Simulation summary

Calculations on ReCs2FBr5 (I4mm) with r2SCAN+D3(BJ) (remark: not the ground state) yield a largest spin moment on one atom of 1.618 μB.
Calculations on alpha-PbCl2-type MnF2 (001) (13.7 Å thin film) with DFT-r2SCAN (remark: not the ground state) yield an ionization energy of 6.04 eV.
With PBE0@PBE, we obtain for the (001) surface of GeSiO4 (P-421m) (16.8 Å film) a computed band gap of 3.70 eV.
With DFT-PBEsol, we obtain for Ta4Mn6NiAu intermetallic (P-3m1) a density of states within about 0.4 eV of the Fermi level of 0.966 states/eV per atom, a shear modulus (Hill average) of 117.6 GPa, a Young's modulus (Hill average) of 307.8 GPa, a highest zone-centre vibration of the computed cell of 331.0 cm⁻¹, an energy of mixing from Ta2Mn3Au and Ta2Mn3Ni in the P63/mmc structure of 7.147 meV/atom and a Poisson's ratio (Hill average) of 0.309.
Calculations on a Ti_Ru^0 center in titanium vanadium ruthenium oxide Ti2VRuO6 (R3) (40-atom supercell, elemental reference states) with DFT-PBEsol (remark: doubtful) yield a formation energy of -5.28 eV.
Calculations on a neutral Cs vacancy in CsGeBrI2 (P1) (30-atom cell, from the pure elements) with N12 (remark: doubtful: it includes the strain energy of another functional's geometry) yield a formation energy of 3.04 eV.
Calculations on NbMo5PtAg intermetallic (Pmm2) with vdW-DF3-opt2 yield a density of states within about 0.4 eV of the Fermi level of 1.008 states/eV per atom.
Calculations on a neutral He interstitial in Y3NiZn2Al3 (P-62m) (27-atom cell) with HISS yield a density of states within about 0.4 eV of the Fermi level of 0.401 states/eV per atom.
Calculations on a V_F^0 center (next to 1 Cl and 5 Cs) in Cs2BrClF2 (I4mm) (30-atom host supercell) with mTASK yield a net spin moment of the cell of 0.999 μB and a largest spin moment on one atom of 0.514 μB.
With sX-LDA, we obtain for L12 InAg3 (111) (9.6 Å thin film) a work function of 4.46 eV.
Calculations on the indium gallium aluminum selenide InGa2AlSe6 (C2/c) with DFT-HSE06 yield a shortest distance between two atoms of 2.381 Å.
With rVV10, we obtain for an atomically thin sheet of HfSeH2 (R-3m) (1L) a cleavage energy of 0.43 J/m2.
With MS-PBEl, we obtain for a W_Nb center in Nb2Ta6CN3 (P2/m) (substitution level 1/4) (remark: doubtful: it includes the strain energy of another functional's geometry) a substitution energy of 1.32 eV.
With MS-PBEl, we obtain for B1 HfC a density of states within about 0.4 eV of the Fermi level of 0.132 states/eV per atom.
Calculations on a Cu_Ag center in silver sulfide Ag2S3 (Fdd2) (substitution level 1/12) with optB86b-vdW yield a computed widest gap near the Fermi level of 1.066 eV and a computed gap between filled and empty levels of 1.066 eV.
Calculations on Y2MnPt3Ga4 intermetallic (P-4m2) with PBEsol+DMFT yield a largest lasting moment of a d shell in the paramagnet of 3.120 μB and a largest instantaneous moment of a d shell of 3.361 μB.
Calculations on CdPb2SeTe2 (11-20) (P3m1) (10.9 Å thin film) with DFT-r2SCAN yield an ionization energy of 5.04 eV.
Calculations on the (100) facet of potassium manganese telluride KMnTe2 (I-4m2) (8.5 Å thin film) with DFT-r2SCAN yield a surface energy of 0.29 J/m2.
Calculations on MgYSc2Zn4 (R-3m) with DFT-HSE06 (remark: doubtful: it includes the strain energy of another functional's geometry) yield a formation energy of -0.31 eV/atom.
Calculations on C substituting for N (site 7 of 8) in InGaAl2N4 (P3m1) (1 in 24) with BLYP (remark: doubtful: the moment doesn't fit the electron count, so bands are partly filled on this k-mesh) yield a net spin moment of the cell of 0.750 μB and a largest spin moment on one atom of 0.203 μB.
Calculations on a neutral F interstitial in RbCdIrCl6 (P312) (27-atom cell) with DFT-HSE06 yield a computed widest gap near the Fermi level of 2.341 eV, a net spin moment of the cell of 1 μB and a largest spin moment on one atom of 0.488 μB.
With DFT-PBEsol, we obtain for a neutral In vacancy in AgInGeSe4 (I-4) (35-atom cell, from the pure elements) (remark: doubtful: this method may have relaxed the cell to another structure than the given one) a formation energy of 3.16 eV.
Calculations on Rh4Ni intermetallic (Immm) with DFT-PBEsol yield a lattice constant a of 2.655 Å, a lattice constant b of 3.707 Å, a lattice constant c of 13.16 Å, a density of 12.06 g/cm³, a mean distance to the nearest neighbour of 2.583 Å and a shortest distance between two atoms of 2.539 Å.
Calculations on Al2Ga2NP3 (Cm) with PET-OMAD-S+D3(BJ) (machine-learned potential) yield an elastic Debye temperature of 482.2 K.